r2SCAN+rVV10 predicts that the reaction C6H11O* + H2O → C6H12O + OH* at a full inhibitor layer of 3-hexyne (bound by hexyne + H* → C6H11*; 2.8 per nm²) on wurtzite CoO(0001) with 5.7 bridging OH per nm² (a model of cobalt's native oxide) (1.40 nm² cell) has a length of the new O-Co bond in the product of 1.99 Å.